DFT results

PBEsol gives a neutral tantalum vacancy in orthorhombic Si2 Ta1 Ti1 (Immm) (under +1% of biaxial strain in the (010) plane (on the ordered crystal's own axes), 32-atom cell, from the pure elements) (remark: doubtful: it includes the strain energy of another functional's geometry) a ΔE_f of 2.20 eV.

PBEsol gives a neutral silicon vacancy in tetragonal Ni3 Si1 (P4/mmm) (under +2% of biaxial strain in the (001) plane, 32-atom cell) (remark: doubtful) a density of states within about 0.4 eV of the Fermi energy of 0.773 states/eV per atom and a spin polarization near the Fermi level of -2.74 %.